Calculated properties

r²SCAN run on BaCu5In2 [Immm] finished: density ρ = 7.33 g cm⁻³
r²SCAN run on Cu13Zn3 [P-6m2] finished: imaginary part of the dielectric constant due to interband transitions at 0.5 eV = 38, imaginary part of the dielectric constant due to interband transitions at 0.75 eV = 17, imaginary part of the dielectric constant due to interband transitions at 1 eV = 12, imaginary part of the dielectric constant due to interband transitions at 1.25 eV = 30, imaginary part of the dielectric constant due to interband transitions at 1.5 eV = 18, imaginary part of the dielectric constant due to interband transitions at 2 eV = 7.2
r²SCAN run on La2PdCu5 [Cmcm] finished: V/N = 18 Å3/atom
r²SCAN run on Cu2NiAl [Pmmn] finished: average net Bader charge per Cu atom = -0.49 e, average net Bader charge per Ni atom = -0.85 e, average net Bader charge per Al atom = 1.82 e
r²SCAN+rVV10 run on C22H34N2Ni2O20 [P-1] finished: nitrogen 2p occupation number per atom = 3.4, occupied N 2p band center relative to the valence band maximum = -7.47 eV, hydrogen 1s occupation number per atom = 0.5, occupied H 1s band center relative to the valence band maximum = -6.77 eV, nickel 3d occupation number per atom = 8.3, occupied Ni 3d band center relative to the valence band maximum = -1.11 eV
r²SCAN+rVV10 run on C4H8ErNO8 [P2_1] (remark: 4f levels left out) finished: computed band gap = 4.9 eV
r²SCAN run on Fe2Rh5Pd [I4/mmm] finished: saturation magnetization = 0.91 T, spin polarization at EF = -4 %
r²SCAN run on Ba8RhPdAu2 [P2/m] finished: average net Bader charge per Ba atom = 0.90 e, average net Bader charge per Rh atom = -2.01 e, average net Bader charge per Pd atom = -1.77 e, average net Bader charge per Au atom = -1.70 e
r²SCAN run on Ag2ScSn3Se6 [C2/m] finished: V/N = 24 Å3/atom
r²SCAN+rVV10 run on Y8Sn3Te4S [R-3m] finished: Drude plasma frequency = 3.25 eV, vF,rms = 6.59 ×10⁵ m/s, product of resistivity and mean free path = 30.8 ×10⁻¹⁶ Ω m², minimum plasma frequency = 3.19 eV, maximum plasma energy ħω_p = 3.27 eV, ρλ along the most favorable axis = 30.4 ×10⁻¹⁶ Ω m²
r²SCAN run on ZrFeAs2 [P4/nmm] finished: net magnetic moment μ = 0.0 μB/atom
r²SCAN+rVV10 shifted to the HSE06 gap run on Bi2Sn3Se6 [R-3m] finished: RI at 589 nm (polarization ⊥ c) = 5.29, refractive index along the c axis at 589 nm = 6.09